DFT results

Formula, Symmetry, System, Theory, Remark, Result
hafnium zirconium oxide HfZrO4, Pc, "complex of carbon at the oxygen position and yttrium at the zirconium position, atomically ordered alloy, global-minimum geometry for each charge state q", DFT-HSE06, not checked against measurements, "lowest principal value of the elastic dipole tensor for q = -1, EF = E_VBM (positive = expansive) 5.9 eV; middle principal elastic dipole moment at charge -1, Fermi level at VBM (sign convention: positive expands the crystal) 10.8 eV; elastic dipole tensor, max. principal value (q = -1, EF at VBM, > 0 for expansion) 23.0 eV"
hafnium oxide HfO2, Pca21, "complex of carbon at the oxygen position and nitrogen at the oxygen position, most stable geometry for each charge state", DFT-HSE06, the supercell may bias an open shell's anisotropy; not checked against measurements, lowest eigenvalue of the elastic dipole tensor in charge state 0 (positive for lattice expansion) -12.0 eV; middle principal value of the elastic dipole tensor Pij at q = 0 (positive = expands the crystal) 7.5 eV; largest principal value of the elastic dipole tensor in charge state 0 (positive for lattice expansion) 18.3 eV